Computed values

1. indium gallium phosphide (In2GaP3) (space group R3): DFT-PBEsol computed band gap E_g 0.7 eV
2. magnesium silver gallium selenide (Mg2AgGaSe4) (space group I-42m), applied [100]–[001] shear of +2.25%: DFT (r2SCAN) softest optical mode frequency at q = 0 (negative if unstable) 46.95 cm⁻¹, average high-frequency dielectric constant 5.530, n_avg (long-wavelength limit, mean over directions) 2.352
3. Ca2AsCl (space group P4/mmm): hybrid DFT (HSE06) computed smallest valence-to-conduction band gap at the same k-point 0.899 eV
4. CdTl4P4S (space group R3m), at 1 GPa: r2SCAN+SOC V/N 27 Å^3/atom
5. intermetallic TaPd (space group P4/mmm): DFT (LDA) electronic density of states near the Fermi level (within about 0.2 eV) 0.715 states/eV per atom, ⟨v_F⟩ 5.358 10⁵ m/s
6. GeSi6C (space group R3m), at 15 GPa: DFT-PBEsol softest optical mode frequency at q = 0 (negative if unstable) 50.45 cm⁻¹
7. intermetallic Ti2WZn (space group Fm-3m): DFT (r2SCAN) bulk resistivity at room temperature 33 μΩ·cm
8. ordered Mg0.4Cd0.6Te (space group R3m), biaxially strained by -1% in the (10-10) plane: DFT-PBEsol softest optical mode frequency at q = 0 (negative if unstable) 19.48 cm⁻¹
9. BaMnNiSbAs (space group C2221): hybrid DFT (HSE06) (remark: doubtful) V/N 24 Å^3/atom
10. HfZr3Ag2 (space group P4mm): r2SCAN+D3(BJ)-ATM electronic density of states near the Fermi level (within about 0.2 eV) 0.499 states/eV per atom
11. CaHN (space group Pnma): optB86b-vdW V/N 11 Å^3/atom
12. InGa3Al2P4As2 (space group Cm): SevenNet-l3i5+D3(BJ) (machine-learned potential) V/N 22 Å^3/atom
13. strontium palladium platinum hydride (Sr2PdPtH8) (space group C2/m): N12 (remark: doubtful: it includes the strain energy of another functional's geometry) alloy formation enthalpy from the Immm parent compounds SrPtH4 and SrPdH4 0.124 meV atom⁻¹
14. Na2KPdCl5F (space group Cm): hybrid DFT (HSE06) V/N 24 Å^3/atom
15. ScSeF (space group C2/m): r2SCAN+D3(BJ) formation energy per atom -2.9 eV/atom
16. Ti2AlC (space group R-3m), -1% biaxial strain in the (11-20) plane: DFT-PBEsol electronic density of states near the Fermi level (within about 0.2 eV) 0.364 states/eV per atom, ⟨v_F⟩ 3.967 10⁵ m/s, energy relative to the unstrained structure 2.894 meV atom⁻¹, ⟨σ_∥⟩ (tension positive) -3.417 GPa